Calculated properties

1. the second intermediate in the aqueous cleavage of the Zn-O bond of Zn(OH)(H2O)2-OIn(OH)2(H2O) (a cluster model of an oxide of In, Ga, Zn or Sn, such as IGZO or ITO) by H2O2 (keeping its O-O bond), 3 further explicit waters, etchant at 1 mol/L, a path on which the metal first binds the new group; at this point: with the bond whole and a new group other than water on the metal: B3LYP-D4/C-PCM Zn–O distance to the leaving group 1.981 Å
2. the second transition state in the aqueous cleavage of the Zn-O bond of Zn(OH)(H2O)2-OIn(OH)2(H2O) (a cluster model of an oxide of In, Ga, Zn or Sn, such as IGZO or ITO) by HCl, 3 further explicit waters, etchant at 1 mol/L, its parts already together, a path on which the metal first binds the new group; at this point: Zn-O forms and Zn-O breaks: B3LYP-D4/C-PCM Zn–O distance to the leaving group 2.498 Å, abs(ν<sub>imag</sub>) 92 cm-1, internuclear distance of the nascent Zn–O bond 2.127 Å, angle θ between the incipient bond and the bond to the leaving group (LG) 66 degrees